Calculated properties

Formula; Symmetry; System; Functional; Result; experiment
Sc₄PtTe; P2₁/m, monoclinic; -; DFT-r2SCAN; cell volume per atom 22 Å³/atom; -
LiLa(CO₃)₂; C2/c, monoclinic; -; G0W0 with spin-orbit coupling; calculated energy gap 8.6 eV; -
(221)-oriented Cu₂ZnSiSeS₃ surface; Cm, monoclinic; -; DFT-r2SCAN; surface energy 0.6 J m-2; -
(112)-oriented GaAlO₃ surface; Pna2₁, orthorhombic; -; DFT-r2SCAN; surface energy 1.6 J m-2; -
Bi₆MoO₁₂; R3̄, rhombohedral; -; an optimally tuned hybrid with spin-orbit coupling; calculated energy gap 2.6 eV; -
Be35NbO36; P1; -; DFT-r2SCAN; "maximum on-site magnetic moment 1.11 μ_B; Js 0.00 T; min(E_non-FM) − EFM -1 meV per magnetic atom"; -
Sc₄Zr₃O₁₂; P1̄, triclinic; -; r2SCAN+rVV10; heat of formation -3.8 eV per atom; -
ZnSnSbP; Cc, monoclinic; -; HSE06 with spin-orbit coupling where it matters, at 300 K; density of states effective mass of holes calculated with the HSE06 hybrid functional 0.29 mₑ; -
GdAg2; I4/mmm; -; DFT-r2SCAN; mean E_vac for a set of vacancies 1.31 eV; -
Mn₅Ga₆; C2/m, monoclinic; ISPIN = 1; DFT-r2SCAN; cell volume per atom 13 Å³/atom; -
CaPdBi; Pnma, orthorhombic; -; r2SCAN+rVV10; "elongation of the Wulff polyhedron 1.04; flatness of the equilibrium crystal shape 1.16; dominant facet family's share of the equilibrium crystal shape (ECS) area 30 %; surface energy weighted by Wulff facet area fractions 0.902 J m-2; energy of formation for a particle 5 nanometres in size -0.653 eV per atom; ECS sphericity 0.95"; -
InGaN2; I-42d; -; DFT-r2SCAN; "elongation of the Wulff polyhedron 1; flatness of the equilibrium crystal shape 1.01; dominant facet family's share of the equilibrium crystal shape (ECS) area 66.2 %; surface energy weighted by Wulff facet area fractions 1.72 J m-2; ECS sphericity 0.91"; -
Ba2Pt5Ge3; Ibam; -; DFT-r2SCAN; magnetization M 0.0 μB/atom; -
(101̄1)-oriented Y₅Ge₃ surface; P6₃/mcm, hexagonal; -; DFT-r2SCAN; surface energy 1.4 J m-2; -
2H β-GaSe; -; -; r2SCAN+D4; magnetization M 0.0 μB/atom; -
(001)-oriented LaMg₂Pd surface; Cmcm, orthorhombic; -; RPA, on RPBE's structures; RPA adsorption energy of CO -0.96 eV; -
V₈N; P4₂/mnm, tetragonal; -; r2SCAN+rVV10; "elongation of the Wulff polyhedron 1.03; flatness of the equilibrium crystal shape 1; dominant facet family's share of the equilibrium crystal shape (ECS) area 21 %; surface energy weighted by Wulff facet area fractions 3.18 J m-2; energy of formation for a particle 5 nanometres in size -0.098 eV per atom; ECS sphericity 0.96"; -
Ag₂AlBO₄; I4̄, tetragonal; -; DFT-r2SCAN; cell volume per atom 11 Å³/atom; -
Pt2HfSi; Cmcm; -; DFT-r2SCAN; "elastic shear modulus 88 GPa; elastic modulus (E) 234 GPa"; -
(100)-oriented LiMnVO₄ surface; Cmcm, orthorhombic; -; r2SCAN+U; surface energy 0.7 J m-2; -
1T-RhTe₂; P3̄m1, trigonal; -; rev-vdW-DF2; "density ρ 8.20 g/cm3; E_compound − E_competing phases 27 meV/atom; density of states at the Fermi level 0.56 per eV per atom"; density = 8.26 g/cm³ (X-ray density)
AlCrW2O8; P2/c; neutral Al vacancy, Al-rich; r2SCAN+U; formation enthalpy 5.1 eV; -
(101)-oriented RuAl₄ surface; P4̄2₁c, tetragonal; slab: large; BEEF-vdW, on RPBE's structures; BEEF-vdW oxygen adsorption energy E_ads -1.815 eV; -
Ni5GaAs2; Immm; -; DFT-r2SCAN; "elastic shear modulus 64 GPa; elastic modulus (E) 172 GPa"; -